2H-AlN, H_N, charge state 0, off-center H resembling a vacancy-interstitial pair, defect density 1e20 cm⁻³, directional average
functional: r2SCAN + T-matrix and Boltzmann transport
remark: this method missed its lab check
lattice thermal conductivity at 300 K with defect scattering from the mass difference only: 325 W/(m·K)
lattice thermal conductivity at 300 K with defect scattering from force-constant changes only: 134 W/(m·K)

Ti-site co-substituted SrTiO3 perovskite (1 Ga + 1 Nb, 8-f.u. cell), most stable configuration found, fully relaxed, P1 symmetry, pseudocubic a ≤ b ≤ c
functional: PBEsol on r2SCAN+rVV10 geometries
remark: not checked against measurements
average Born effective charge of Sr along the a axis: 2.53 e
mean strontium dynamical effective charge along the b axis: 2.53 e
average Born effective charge of Sr along the c axis: 2.59 e
average Born effective charge of Ti along the a axis: 6.73 e
mean titanium dynamical effective charge along the b axis: 6.73 e
average Born effective charge of Ti along the c axis: 7.14 e

Ir(EtCp)(cod) adsorbed on Ir(111) precovered with 7.4 O per nm², 1.61 nm² cell, cod: 1,5-cyclooctadiene
functional: rev-vdW-DF2
remark: includes a transfer of charge that depends on the cell, and is probably overstated
net Bader charge of the adsorbate: 0.52 e
work function shift upon adsorption: -1.52 eV
highest harmonic vibrational frequency of the adsorbate: 3157 1/cm

rutile phase of TiO2, monodomain P21/c phase in a (101) film epitaxially constrained to the RuO2 lattice, referred to ideal rutile axes, fixed strain, T = 0 K
functional: DFT (LDA)
remark: the same calculation in r2SCAN+rVV10 missed its lab check; functionals disagree over twofold along one direction; undoped rutile TiO2 comes out much too soft
lowest principal value of the static dielectric constant κ: 125
middle principal value of the diagonalised static permittivity tensor: 171
largest eigenvalue of the static dielectric tensor: 253

β-Si3N4(0001) with 6.0 × 10^14 cm⁻² NH2 and 6.0 × 10^14 cm⁻² NH, etch step (*N)2SiF2 + NH3(g) → (*N)SiF2(NH2) + *NH (NH3 breaking the Si-N back bond; once the site has reacted with 1 HF; the site also has a dative bond to *NH2), 1.50 nm^2 surface supercell
functional: rev-vdW-DF2//r2SCAN+rVV10
remark: not checked against measurements; other bonds change too
ΔE_rxn (separated reactants → product): -0.53 eV
reaction energy relative to the separated reactants, at the most favorable site found: -0.59 eV

the gas-phase ion-pair formation e⁻ + GaMe(OH)2 → Ga(OH)2⁻ + CH3⁺ + e⁻
functional: B2GP-PLYP-D3(BJ)//ωB97X-D3(BJ)
remark: not checked against measurements
thermochemical onset at 0 K: 10.96 eV

the transition state of the gas-phase protolysis BCl3 + N2H4 → BCl2NHNH2 + HCl, singlet path
functional: ωB97X-D3(BJ)
bond-breaking B···Cl distance: 2.68 Å
breaking-bond B-Cl MBO: 0.31
bond-breaking H···N distance: 1.19 Å
breaking-bond H-N MBO: 0.53
length of the developing boron–nitrogen bond: 1.51 Å
MBO of the forming B–N bond: 1.09

amorphous Si36F8O68 representing fluorosilicate glass (SiOF) with 7 at.% F, reaction Si-O + NH3 → Si-NH2 + H-O of one molecule with one Si-O bond, at one 1.61 Å bond picked for a low transition state, with the attacked Si bonded to 1 F and 3 O, and the leaving O to 2 Si at an angle of 135° to the bond, before the molecule comes
functional: r2SCAN+rVV10
remark: the glass is a bond-switching model
Bader charge on Si at the site of attack: 3.27 e
q_Bader(leaving O): -1.63 e

Mo((CH3)3CNH)(NH) adsorbed on Mo/N-terminated β-Mo2N(001)
functional: rev-vdW-DF2
remark: this method missed its lab check
formation energy taking Mo(s), CH4(g), NH3(g) and H2(g) as the reference states: 1.30 eV

hydroxylated α-Al2O3(0001) surface with 15.3 bridging OH groups per nm², C atom (in C4H10Al; bonded to 2 H, C and Al; one of 2 alike) of the adsorbed product of the step O-H* + AlEt3 → O-AlEt2* + C2H6, adsorbate coverage of 0.73 per nm²
functional: HSE06 ΔSCF on r2SCAN+rVV10 geometries
remark: its lab check passed, but had no case like this; the product may have lower forms
C 1s BE (vs. E_vac of the adsorbate-free surface, one-point calibration to experiment): 287.64 eV

amorphous HfO2 film surface with an areal OH density of 6.7/nm², iodoethane adsorbed, simulation cell cross-section 1.19 nm²
functional: r2SCAN+rVV10
remark: one patch of a glass that a learned potential made
change in the cell's dipole moment on adsorption (positive if its positive end points outward): 0.09 e Å
zero-point vibrational energy correction to E_ads: 0.02 eV
adsorption entropy ΔS_ads at 250 °C and 1 bar, harmonic approximation: -157 J/(mol K)

InZrCu2 (#225), structure optimized with r2SCAN
functional: DFT (r2SCAN)
ρ₀λ product (constant mean free path approximation): 13.1 ×10⁻¹⁶ Ω m²

Si(100)-(2×1):H with one H per dimer atom, etch step (*Si)2(*SiH)SiCl + H2O(g) → (*Si)2SiCl(OH) + *SiH2 (H2O breaking the Si-Si dimer bond), supercell cross-section 1.18 nm²
functional: transition-state theory on HSE06-D3(BJ)//r2SCAN+rVV10 with a ωB97M-V cluster correction
remark: r2SCAN+rVV10 missed its lab check on barriers
log10 of the elementary-step rate per free surface site in s⁻¹ from the gas at p = 1 Torr and T = 25 °C: -17.0
log10 of the elementary-step rate per free surface site in s⁻¹ from the gas at p = 1 Torr and T = 250 °C: -8.7
log10 of the elementary-step rate per free surface site in s⁻¹ from the gas at p = 1 Torr and T = 600 °C: -4.2
log10 k (k in s⁻¹, reaction from the adsorbed state, 25 °C): -10.5
log10 k (k in s⁻¹, reaction from the adsorbed state, 250 °C): -1.2

α-cristobalite SiO2(101) surface with 4.9 single silanol groups per nm², band of the bend of CH bonded to two C and Hf (the 2nd highest in wavenumber of 6 such; one mode per cell) at the reacting site after the step O-H* + HfCp(NMe2)3 → O-Hf(C5H5)(NMe2)2* + HNMe2, supercell cross-section 1.6 nm²
functional: DFT-PBEsol
remark: such values missed their lab check in r2SCAN+rVV10; the product may have lower forms
harmonic vibrational frequency: 1234 1/cm

the reaction SiH2Cl* → SiH2* + Cl* on Ni/Si-terminated NiSi(111)
functional: RPBE//rev-vdW-DF2
remark: not checked against measurements
energy of reaction with all species adsorbed separately: -0.47 eV

dissociative electron attachment to gas-phase Sn(OH)2 forming OH⁻ and Sn(OH)
functional: r2SCAN-D4//ωB97X-D3(BJ)
remark: not checked against measurements
thermochemical onset at 0 K: 2.43 eV